First-principles data

Mo4GaSe8 (space group F-43m), Fe substituting for Ga, 1 in 4 by DFT (r2SCAN) -> lattice parameter along the a axis 10.24 Å, avg. dopant–NN distance (4 neighbors) 2.417 Å, ΔV/V (per-atom volumes) -0.011 %
ordered Ba$_{0.5}$Ca$_{0.5}$Au$_5$ (space group Pmmm) by DFT (r2SCAN) -> lattice parameter along the a axis 4.620 Å, b-axis length 5.664 Å, lattice parameter c 9.824 Å
SrBeAsH (space group P4/nmm) by DFT (r2SCAN) -> lattice parameter along the a axis 3.908 Å, lattice parameter c 8.943 Å
ZrMoO$_5$ (space group C2/c) by DFT (r2SCAN) -> lattice parameter along the a axis 8.260 Å, b-axis length 8.181 Å, lattice parameter c 7.812 Å
Pd2InGa (space group P63/mmc), Sn substituting for In, 1 in 8 by DFT (r2SCAN) -> lattice parameter along the a axis 4.188 Å, lattice parameter c 9.020 Å, avg. dopant–NN distance (14 neighbors) 3.068 Å, ΔV/V (per-atom volumes) -0.068 %
orthorhombic MgSiN$_2$, Co at the Si position, 1 in every 8 substituted by hybrid DFT (HSE06) -> lattice parameter along the a axis 5.312 Å, b-axis length 6.456 Å, lattice parameter c 5.005 Å, avg. dopant–NN distance (4 neighbors) 1.864 Å, ΔV/V (per-atom volumes) 1.491 %
Li$_2$ZnSi (space group F$\bar{4}$3m), Mg at the Li position (next to 4 Li and 4 Si), 1 in every 16 substituted by DFT (r2SCAN) -> lattice parameter along the a axis 6.051 Å, avg. dopant–NN distance (8 neighbors) 2.678 Å, ΔV/V (per-atom volumes) 2.590 %
B2 NiAl (space group Pm-3m), W substituting for Ni, 1 in 16 by DFT (r2SCAN) -> lattice parameter along the a axis 2.886 Å, avg. dopant–NN distance (8 neighbors) 2.570 Å, ΔV/V (per-atom volumes) 2.389 %
C15 PuPt$_2$, Al at the Pt position, 1 in every 16 substituted by DFT (PBEsol) -> lattice parameter along the a axis 7.598 Å, avg. dopant–NN distance (6 neighbors) 2.565 Å, ΔV/V (per-atom volumes) -0.094 %
B4PAsSb2 (space group I-42m), Si substituting for Sb, 1 in 8 by DFT (r2SCAN) -> lattice parameter along the a axis 4.898 Å, lattice parameter c 9.939 Å, avg. dopant–NN distance (4 neighbors) 2.059 Å, ΔV/V (per-atom volumes) -2.270 %
Mn$_2$TiSe$_4$ (space group P$\bar{1}$) by DFT (r2SCAN) -> lattice parameter along the a axis 3.733 Å, b-axis length 6.613 Å, lattice parameter c 6.957 Å, calculated density 5.354 g cm⁻³, mean nearest-neighbour distance 2.575 Å, mean bond length at the Ti site for 6-fold coordination 2.601 Å
YZrAs (space group P4/nmm) by DFT (r2SCAN) -> lattice parameter along the a axis 4.121 Å, lattice parameter c 7.910 Å
keatite (SiO$_2$), Ir at the Si position (site 1 of 2), 1 in every 12 substituted by hybrid DFT (HSE06) (remark: doubtful: the run may have ended in a false, metastable or unconverged electronic or spin state) -> lattice parameter along the a axis 7.451 Å, ΔV/V (per-atom volumes) -1.419 %
K$_2$PbO$_3$ (space group Cmc2$_1$), P at the O position (next to 2 Pb), 1 in every 18 substituted by hybrid DFT (HSE06) -> lattice parameter along the a axis 10.96 Å, b-axis length 7.125 Å, lattice parameter c 6.083 Å, avg. dopant–NN distance (2 neighbors) 2.609 Å, ΔV/V (per-atom volumes) 5.390 %
CdHg$_2$Te$_3$ (space group Cc) by DFT (r2SCAN) -> lattice parameter along the a axis 8.046 Å, b-axis length 13.95 Å, lattice parameter c 8.035 Å
ordered PtSe$_{0.5}$STe$_{0.5}$ (space group P1) by r2SCAN+D3(BJ) -> lattice parameter along the a axis 3.735 Å, b-axis length 6.267 Å, lattice parameter c 6.253 Å, calculated density 9.054 g cm⁻³, mean nearest-neighbour distance 2.480 Å, mean bond length at the Se site for 3-fold coordination 2.488 Å